First-principles data

1. K/Ta co-substituted Sr4Ti3O10 (Ruddlesden-Popper phase, 1 K replacing Sr and 1 Ta replacing Ti in 2 f.u.), lowest-energy ordering found, stress-free, space group C2, RP reference cell with a ≤ b: r2SCAN+rVV10 (remark: not checked against measurements; includes local shifts around the defects) average Ti polar off-centering along a 0.000 Å, average b-axis polar displacement of titanium atoms 0.000 Å, average Ti polar off-centering along c 0.070 Å, ionic polarization calculated from formal charges 7.7 μC/cm2
2. HfO2 (polar orthorhombic, No. 29) doped with Ca and W on 6.25% and 6.25% of the cation sites respectively, zero external stress, one Hf28Ca2W2O64 SQS supercell, one domain, index 1 for the long axis and 3 for the polar axis, pointing along P relative to fluorite: LDA (remark: not checked against measurements) second-order elastic constant C44 90 GPa, second-order elastic constant C55 93 GPa, second-order elastic constant C66 132 GPa
3. InAs (F-43m) with 6.25% of the In atoms replaced by Pb (1.1×10²¹ cm⁻³), periodically repeated neutral impurity, at the pure host's r2SCAN+rVV10 lattice constants, SOC not included: HSE06 on r2SCAN geometries (remark: not checked against measurements) computed band gap of the pristine host 0.377 eV
4. interstitial B at the Si-terminated CoSi2(111)/Ti(0001) coincidence interface, areal solute density 1/0.86 nm⁻², commensurate 7:12 surface cells, θ = 10.9°, ε(Ti) = -2.2%, -2.2%: PBEsol (remark: not checked against measurements; an idealized interface, with no sites tried inside the Ti; the partner has distorted; it's nearly two separate defects in one place; the interface was relaxed in a higher electronic state) segregation energy from its most stable form, which pushes one Co off its site into an interstice, in bulk CoSi2 (negative if bound) (most stable site) -1.75 eV